First-principles data

Crystal; Space group; System; Method; Density of states within about 0.2 eV of the Fermi level [states/eV per atom]
Y2ScAu2(101) surface; P4/mbm; 11.8 Å thick film; HSE12; 0.834
Nb4B2SnS; P-6m2; (11-20) surface, 8.2 Å film; r²SCAN; 0.564